Simulation summary

Q: What does r2SCAN meta-GGA give for Ge_{Si}-N_{i} in silicon (charge -1, C1 symmetry, local vibrational mode: the highest of 2, an asymmetric Si-N-Si stretch)?
A: The harmonic wavenumber is 1225 cm-1, the harmonic wavenumber (64-site cell, one k-point) is 1200 cm-1 and the harmonic wavenumber (¹⁵N in place of ¹⁴N at the defect's N) is 1192 cm-1.

Q: What does r2SCAN+rVV10//rev-vdW-DF2 give for the reaction SiHOC(CH3)(CHC(CH3)(O))* → SiOC(CH3)(CHC(CH3)(O))* + H* on Co(0001) (remark: not checked against measurements)?
A: The reaction energy (each species adsorbed separately) is 0.13 eV.

Q: What does transition-state theory on r2SCAN+rVV10 give for the reaction O-H* + Ru(EtCp)2 → O-Ru(EtCp)* + EtCpH (Ru(EtCp)2 = bis(ethylcyclopentadienyl)ruthenium) at a full inhibitor layer of 1,2,4-triazole (bound by triazole + OH* → C2H2N3* + H2O; 3.4 per nm²) on amorphous SiO2 surface bearing 4.1 OH groups per nm² (1.45 nm² cell, gas at 10 Pa) (remark: not checked against measurements; from a constrained structure, not a true saddle; one patch of a glass that a learned potential made; the final products' energy is unknown; the slab has a lower form; with estimated vibrations)?
A: The log10 of the net rate per site in s⁻¹, ignoring competing reactions (150 °C) is -67.6, the log10 of the net rate per site in s⁻¹, ignoring competing reactions (250 °C) is -55.3 and the log10 of the net rate per site in s⁻¹, ignoring competing reactions (350 °C) is -46.9.

Task: estimate the HSE06 on r2SCAN+rVV10 geometries result for polar orthorhombic (Pca21) HfO2 with Gd on 12.5% of the cation sites, Ge on 6.25% of the cation sites and compensating vacancies on 3.12% of the O sites (stress-free, one quasi-random Hf26Gd4Ge2O62 cell, lowest unconstrained path found for polarization reversal in 32 formula units) (remark: not checked against measurements).
Answer: switching barrier 123.5 meV per formula unit

Task: estimate the PBE0-D3(BJ)/SMD//B3LYP-D4 with 12 explicit outer waters result for the aqueous equilibrium [As(OH)3] + H4SiO4 ⇌ [As(H3SiO4)(OH)2] + H2O (ligand, in any protonation state: silicate) (remark: not checked against measurements, and ωB97M-V/SMD's mean absolute error on binding constants is 1.8 log units; a structure keeps a stray imaginary mode).
Answer: log10 of the equilibrium constant at 25 °C 0.5

Task: estimate the optB88-vdW//rev-vdW-DF2 result for the dissociation step cyclo[CH2CH2CHCHCH]_ads → CpH_ads + H_ads on the Mo3Si(110) slab terminated by Si (remark: the same calculation in rev-vdW-DF2 missed its lab check).
Answer: activation barrier from the adsorbed reactant 0.94 eV

Task: estimate the harmonic transition-state theory on rev-vdW-DF2 result for the splitting of an adsorbed N2H4 molecule into 2 NH2 adspecies on Ni(111) (remark: this method missed its lab check on barriers).
Answer: log10 of the forward rate constant in s⁻¹ (200 °C) 9.0, log10 of the forward rate constant in s⁻¹ (300 °C) 9.8, log10 of the forward rate constant in s⁻¹ (400 °C) 10.4, log10 of the backward rate constant in s⁻¹ (300 °C, per site at unit coverages) -3.7 and log10 of the reaction probability per collision from the gas (300 °C) 0.0

Task: estimate the ωB97M-V/C-PCM//B3LYP-D4 result for the aqueous cleavage of the In-O bond of In(OH)2(H2O)-OSn(OH)3 (a cluster model of an oxide of In, Ga, Zn or Sn, such as IGZO or ITO) by H3PO4 (3 further explicit waters, etchant at 1 mol/L, a path on which the metal first binds the new group) (remark: this method missed its lab check; the metal has fewer neighbors than in many solids, so may react far more easily than its film; the metal may hold too few waters; ωB97M-V's barriers on metals are below measured ones; forms with a further bridge, which can be much lower, were left out).
Answer: Gibbs energy barrier at 25 °C (largest rise from the reactants or any minimum reached first) 39.4 kJ/mol and log10 of the Eyring rate per bond in s⁻¹ (25 °C, 1 mol/L of etchant) 5.9